r2SCAN meta-GGA gives a (111)-oriented surface of L21 Pd<sub>2</sub>TiAl (half a plane of Al termination above Pd) a perpendicular relaxation of the outermost aluminum atoms away from the slab's central plane of -0.29 Å. r2SCAN meta-GGA predicts that the (100) surface of Ta2MoO6 in C2/m (ending in Mo over O) has a perpendicular relaxation of the outermost molybdenum atoms away from the slab's central plane of -0.24 Å. r2SCAN meta-GGA gives a (103)-oriented surface of Ca<sub>3</sub>Ag<sub>2</sub>Zn in P4/mmm, tetragonal (Ca<sub>3</sub>Ag<sub>2</sub>Zn termination above Ca<sub>3</sub>Ag<sub>2</sub>Zn) a perpendicular relaxation of the outermost calcium atoms away from the slab's central plane of 0.03 Å, a perpendicular relaxation of the outermost silver atoms away from the slab's central plane of -0.28 Å and a perpendicular relaxation of the outermost zinc atoms away from the slab's central plane of -0.25 Å. r2SCAN meta-GGA predicts that a (010)-oriented surface of Pd<sub>3</sub>B in Pnma, orthorhombic (Pd termination above PdB) has a perpendicular relaxation of the outermost palladium atoms away from the slab's central plane of -0.07 Å. r2SCAN meta-GGA gives the (111) surface of CoIn3 in P42/mnm (ending in half a plane of In over In) a perpendicular relaxation of the outermost indium atoms away from the slab's central plane of 0.03 Å. r2SCAN meta-GGA gives a (110)-oriented surface of ScTiFe<sub>4</sub> in F-43m, cubic (half a plane of Fe termination above ScTiFe<sub>2</sub>) a perpendicular relaxation of the outermost iron atoms away from the slab's central plane of -0.10 Å. r2SCAN+U gives a (111)-oriented surface of CrWO<sub>4</sub> in Cmmm, orthorhombic (2 O termination above CrW) a perpendicular relaxation of the outermost oxygen atoms away from the slab's central plane of -0.05 Å. r2SCAN meta-GGA predicts that a (110)-oriented surface of ZrHg<sub>3</sub> in Pm-3m, cubic (half a plane of Hg termination above ZrHg) has a perpendicular relaxation of the outermost mercury atoms away from the slab's central plane of -0.11 Å. r2SCAN meta-GGA gives the (110) surface of Ca3Ni4In4 in I-43m (ending in half a plane of Ca over In) a perpendicular relaxation of the outermost calcium atoms away from the slab's central plane of -0.12 Å. r2SCAN meta-GGA gives a (01-12)-oriented surface of Ca<sub>2</sub>Zr<sub>7</sub>O<sub>16</sub> in R-3, rhombohedral (O termination above O and Zr) a perpendicular relaxation of the outermost oxygen atoms away from the slab's central plane of 0.10 Å. r2SCAN meta-GGA predicts that a (100)-oriented surface of TaNi<sub>4</sub>Pd in F-43m, cubic (half a plane of Pd termination above 2 Ni) has a perpendicular relaxation of the outermost palladium atoms away from the slab's central plane of -0.21 Å. r2SCAN meta-GGA gives a (10-10)-oriented surface of NiAs-type niobium(II) sulfide (S termination above 2 Nb) a perpendicular relaxation of the outermost sulfur atoms away from the slab's central plane of 0.04 Å. r2SCAN+U gives a (001)-oriented surface of SrCo<sub>2</sub>(PO<sub>4</sub>)<sub>2</sub> in P-1, triclinic (O termination above Co) a perpendicular relaxation of the outermost oxygen atoms away from the slab's central plane of -0.09 Å. r2SCAN meta-GGA gives a (10-10)-oriented surface of La<sub>2</sub>YMg<sub>6</sub> in P6/mmm, hexagonal (LaMg<sub>2</sub> termination above YMg<sub>2</sub>) a perpendicular relaxation of the outermost magnesium atoms away from the slab's central plane of -0.02 Å and a perpendicular relaxation of the outermost lanthanum atoms away from the slab's central plane of -0.06 Å. r2SCAN meta-GGA predicts that a (111)-oriented surface of C15 HfMo<sub>2</sub> (half a plane of Mo termination above Hf) has a perpendicular relaxation of the outermost molybdenum atoms away from the slab's central plane of -0.28 Å. r2SCAN meta-GGA gives the (111) surface of Pr3Tl5 in Cmcm (ending in Pr over Pr and 2 Tl) a perpendicular relaxation of the outermost praseodymium atoms away from the slab's central plane of -0.27 Å. r2SCAN meta-GGA predicts that a (010)-oriented surface of Pb<sub>3</sub>O<sub>4</sub> (trilead tetraoxide) in Pbam, orthorhombic (Pb (out of PbO) termination above O (out of PbO) and O) has a perpendicular relaxation of the outermost lead atoms away from the slab's central plane of -0.29 Å. r2SCAN meta-GGA predicts that a (0001)-oriented surface of Sm<sub>2</sub>O<sub>2</sub>Se in P-3m1, trigonal (O termination above Sm) has a perpendicular relaxation of the outermost oxygen atoms away from the slab's central plane of -0.02 Å. r2SCAN meta-GGA predicts that a (001)-oriented surface of perovskite YGaO<sub>3</sub> in Pnma, orthorhombic (O termination above 2 O and Y) has a perpendicular relaxation of the outermost oxygen atoms away from the slab's central plane of -1.41 Å. r2SCAN+U predicts that a (010)-oriented surface of SrFeF<sub>5</sub> in P2<sub>1</sub>/c, monoclinic (half a plane of F termination above F) has a perpendicular relaxation of the outermost fluorine atoms away from the slab's central plane of 0.01 Å. r2SCAN meta-GGA gives a (001)-oriented surface of Na<sub>3</sub>(HSO<sub>4</sub>)(SO<sub>4</sub>) in P2<sub>1</sub>/c, monoclinic (O termination above Na (out of NaO), O (out of NaO) and SO) a perpendicular relaxation of the outermost oxygen atoms away from the slab's central plane of -0.01 Å. r2SCAN meta-GGA gives a (111)-oriented surface of MnPt<sub>2</sub>Cu in P4/mmm, tetragonal (MnPt<sub>2</sub>Cu termination above MnPt<sub>2</sub>Cu) a perpendicular relaxation of the outermost manganese atoms away from the slab's central plane of 0.05 Å, a perpendicular relaxation of the outermost platinum atoms away from the slab's central plane of -0.05 Å and a perpendicular relaxation of the outermost copper atoms away from the slab's central plane of -0.03 Å. r2SCAN meta-GGA predicts that a (210)-oriented surface of LiCaSb in Pnma, orthorhombic (Sb termination above Ca) has a perpendicular relaxation of the outermost antimony atoms away from the slab's central plane of -0.03 Å. r2SCAN+rVV10 gives the (010) surface of HfTe5 in Cmcm (ending in 2 Te over Te) a perpendicular relaxation of the outermost tellurium atoms away from the slab's central plane of 0.00 Å.